Calculations on an In atom (with a share of the trapped electrons; neighbours O at 2.05, 2.14 and 2.18 Å; nearest metal In at 2.93 Å; 2.65 Å from the defect) at an O vacancy holding one H (charge -1; as H on metal; the missing O was bonded to 3 In and 1 Ga; nearest metals Ga at 2.0 Å, In at 2.2 Å, In at 2.3 Å, In at 2.7 Å and In at 3.0 Å) in underdense amorphous InGaZnO₄ of density 5.53 g/cm³ with HSE06 ΔSCF on r2SCAN geometries (remark: not checked against measurements; a learned potential made the glass; metals trap two of the electrons, and in HSE06 such forms are almost never as stable as charge +1; without the cell's charged background, about 0.2 eV higher per unit of positive charge) yield a core-level In 3d binding-energy shift (relative to its element's mean in the defect-free film) of -0.25 eV.

Calculations on the net ALD reaction TiBr₄(g) + 4/3 Si₃H₈(g) → TiSi₂(s) + 16/3 H₂(g) + 2 SiBr₂(g) with CCSD(T) with measured sublimation enthalpies and rev-vdW-DF2's formation energy of the solid yield a reaction enthalpy at 298 K of 1.74 eV.

Calculations on the reaction O-AlMe2* → O-Al(CH2)* + CH4 (hydrogen transfer between ligands; following O-H* + AlMe3 → O-AlMe2* + CH4; the grafted Al is bonded to one O and one OH of the surface) on (0001)-oriented α-Al₂O₃ with a hydroxylated surface, 15.3 bridge-bonded OH per nm² (surface supercell of 1.37 nm²) with transition-state theory on HSE06-D3(BJ)//r2SCAN+rVV10 (remark: not checked against measurements; a lower path may exist) yield a log10 of the rate constant of crossing the barrier in s⁻¹ (100 °C) of -25.2, a log10 of the rate constant of crossing the barrier in s⁻¹ (200 °C) of -17.1, a log10 of the rate constant of crossing the barrier in s⁻¹ (300 °C) of -11.9 and a log10 of the rate constant of crossing the barrier in s⁻¹ (400 °C) of -8.2.

With DD-PBE0 on r2SCAN geometries, we obtain for bismuth interstitial in amorphous SiO₂ (charge state q = +2, electron chemical potential at midgap, average over the cells' most stable sites) (remark: not checked against measurements; a learned potential made the glass) a solution energy (against a free Bi atom) of 1.17 eV.

Calculations on the production of NC₄H₈⁻ plus AlCl₂ by dissociative attachment of a free electron to vapor-phase AlCl₂(NC₄H₈) (ligand: pyrrolidino) with ωB97M-V//ωB97X-D3(BJ) (remark: not checked against measurements) yield a thermochemical threshold energy at 0 K of 3.51 eV.

Calculations on a free-standing (-101) film of 8 cation layers cut from monoclinic (P21/c) HfO2 (with 1 × (O replaced by 2 F) on each face per 35 Å² cell) with one-shot HSE06 on r2SCAN+rVV10 orbitals and geometries (remark: this method missed its lab check; the k-mesh can miss a band edge) yield an ionisation energy (from the bulk band edge, mean of both faces) of 9.46 eV.

With CCSD(T)//ωB97X-D3(BJ), we obtain for the gas-phase dissociation InH(NMe2) → In(NMe2) + H (remark: not checked against measurements) a bond dissociation energy at 0 K of 1.03 eV.

With optB88-vdW//rev-vdW-DF2, we obtain for Ni(tmeda)(CH3)Cl adsorbed on Ni(111) (tmeda: tetramethylethylenediamine) (remark: the same calculation in rev-vdW-DF2 missed its lab check) a formation energy (against Ni(s), CH4(g), NH3(g), HCl(g) and H2(g)) of 4.13 eV.

With transition-state theory on rev-vdW-DF2//r2SCAN+rVV10, we obtain for the reaction Mo(CO)6 → Mo(CO)5* + CO* at a full inhibitor layer of methanethiol (bound by MeSH → CH3S* + ½ H2; 7.8 per nm²) on bare molybdenum(110) (10 Pa gas pressure, 1.54 nm² cell) (remark: not checked against measurements; a by-product's leaving isn't counted; from a constrained structure, not a true saddle; the product can fall back, so it assumes a further step that takes 1 s; with estimated vibrations) a log10 of the net rate per site in s⁻¹, ignoring competing reactions (150 °C) of -21.9, a log10 of the net rate per site in s⁻¹, ignoring competing reactions (250 °C) of -20.7 and a log10 of the net rate per site in s⁻¹, ignoring competing reactions (350 °C) of -19.8.

With r2SCAN ΔSCF, we obtain for the N_Ge-V_Ge complex in germanium (at the measured lattice, charge -3, atom: Ge with 1 N at 1.95 Å and 3 Ge at 2.47 to 2.53 Å, 2.0 Å from the defect) (remark: such values missed their lab check; one k-point can split like atoms by about 0.3 eV) an initial-state part of the Ge 2p shift (relative to the perfect crystal) of -0.12 eV.

With HSE06 on r2SCAN geometries, we obtain for an O atom (bonded to 4 In; 3.59 Å from the defect) at interstitial H (charge +1; as a hydroxyl; nearest metals In at 2.6 Å, In at 2.6 Å, In at 2.7 Å, In at 2.8 Å and In at 2.8 Å) in amorphous oxide of In and Zn in the atomic ratio 1:1 (remark: such values missed their lab check; a learned potential made the glass; includes a lasting rearrangement of the glass) a quadrupole coupling C_Q of ¹⁷O of -1.34 MHz.

With HSE06-D3(BJ) on r2SCAN+rVV10 geometries, we obtain for 6-layer MoSe₂ with AbA BcB CaC AbA BcB CaC stacking (stacking sequence read from the bottom up, capital letters denote anions) (remark: not checked against measurements) an electrostatic potential step (vacuum above minus below) of -241.3 mV and an out-of-plane 2D polarization (positive upward) of -2.137 pC/m.